Within r2SCAN, (001) cleavage with Fe replacing Mo atoms at the fracture plane in MoSi2 (molybdenum silicide) [I4/mmm] (C11b structure, 2.44 Fe per nm² or 1 per 4 primitive cells of the plane, neutral cell, cut between atomic planes 1.33 Å apart, with Si outermost on both sides) is found to have a largest magnetic moment on any atom after rigid separation by 0.25 Å of 1.92 μ_B, a largest magnetic moment on any atom after rigid separation by 0.45 Å of 1.98 μ_B, a largest magnetic moment on any atom after rigid separation by 0.56 Å of 2.00 μ_B, a largest magnetic moment on any atom after rigid separation by 0.65 Å of 2.02 μ_B, a largest magnetic moment on any atom after rigid separation by 0.9 Å of 2.07 μ_B and a largest magnetic moment on any atom after rigid separation by 1.4 Å of 2.06 μ_B. the reaction IrCp(CO)2* → IrCp(CO)* + CO* on Ir(111) precovered with 1.2 (Cp) per nm² (1.61 nm² cell) was studied in harmonic transition-state theory on RPBE//rev-vdW-DF2 (remark: an adsorbate's ring lies on the surface, and has nearly left its metal; may be too fast, as any rise to the separated fragments isn't counted), where its log10(k1/s⁻¹), forward step, T = 200 °C equals 8.6, its log10(k1/s⁻¹), forward step, T = 300 °C equals 9.4 and its log10(k1/s⁻¹), forward step, T = 400 °C equals 9.9. Within r²SCAN with half a core hole, an O atom (neighbours Ga at 1.91 Å (which has 4 O), Zn at 2.08 Å (5 O), In at 2.16 Å (6 O), In at 2.16 Å (5 O)) in amorphous InGaZnO4 with a low mass density of 5.24 g cm⁻³ (defect-free, quenched sample 6, 1 eV broadening, energy scale calibrated to ZnO's measured peak) (remark: not checked against measurements; a learned potential made the glass) is found to have an oxygen K-edge photoabsorption cross section at peak 1 of 4 of 0.85 Mb, an oxygen K-edge photoabsorption cross section at peak 2 of 4 of 0.99 Mb, an O K-edge NEXAFS cross section at the 3rd of 4 maxima of 0.90 Mb and an O K-edge XAS peak cross-section (peak 4 of 4) of 0.46 Mb. A defect pair of Zn on the Al site and N on the O site (Zn_Al–N_O) in corundum (Al2O3) (charge 0, spin 1, about C1 symmetry, nucleus: O with 3 Al at 1.83 to 1.93 Å and 1 Zn at 2.14 Å, 2.68 Å from the atom with the most spin) was studied in DD-PBE0 on HSE06 geometries, where its a_iso(¹⁷O) equals -9.17 MHz, its anisotropic part b of the ¹⁷O hyperfine interaction (A∥ = a_iso + 2b) equals -5.82 MHz, its oxygen-17 quadrupole coupling constant (QCC) equals 2.17 MHz and its Voronoi spin population of the atom equals 0.064 electrons. Re on Al's site in GaAl7N8 [Cm] (an ordered alloy, on the 4b site with 4 N neighbours at a mean 1.89 Å) was studied in r²SCAN with HSE06 band edges (remark: spin-orbit coupling matters here, and is left out; less sure for a partly filled d or f shell; the host's gap may be too narrow), where its charge-state transition level (-/2-) referenced to the VBM equals 4.89 eV and its charge-state transition level (-/2-) under the CBM equals 0.33 eV. Within PBEsol on HSE06 geometries, a defect pair of Nb on the Zr site and C on the O site (Nb_Zr–C_O) in monoclinic ZrO2 [P2_1/c] (charge 0, spin 1/2, on the O site with 4 Zr at a mean 2.21 Å, about C1 symmetry, nucleus: Zr with 6 O at 2.04 to 2.29 Å and 1 C at 2.38 Å, 2.38 Å from the atom with the most spin) (remark: hardly checked against measurements for such a metal; this charge is never the stable one; the isotropic part lacks core polarization) is found to have a b(⁹¹Zr) (axial hf coupling, A∥ = a + 2b) of -12.4 MHz. Within ωB97M-V//ωB97X-D3(BJ), the gas-phase dissociation ZnH(NMe2)⁺ → ZnH + NMe2⁺ (rearranged) (remark: not checked against measurements) is found to have a dissociation energy (T = 0 K) of 1.16 eV. Within r²SCAN with half a core hole, an O atom (of a hydroxyl; neighbours Zn at 2.10 Å (which has 5 O), In at 2.16 Å (6 O), In at 2.23 Å (5 O); H at 0.977 Å; 0.98 Å from the defect) at interstitial H (charge +1; as a hydroxyl; nearest metals Zn at 2.4 Å, Zn at 2.5 Å, Zn at 2.5 Å, In at 2.6 Å and In at 2.7 Å) in amorphous In-Ga-Zn oxide (In:Ga:Zn = 5:1:3) (1 eV broadening, energy scale calibrated to ZnO's measured peak) (remark: such values missed their lab check; a learned potential made the glass; the structure isn't a minimum in HSE06; includes a lasting rearrangement of the glass) is found to have an O K-edge absorption onset at a cross section of 0.25 Mb of 533.46 eV, a center of gravity of the O K-edge absorption from 528 to 548 eV of 540.14 eV, an O K-edge XAS peak position (1st of 3 peaks) of 536.0 eV, an E_peak (O K-edge XAS, 2nd of 3 peaks) of 539.4 eV and an O K-edge absorption peak energy (3rd of 3 peaks) of 542.5 eV.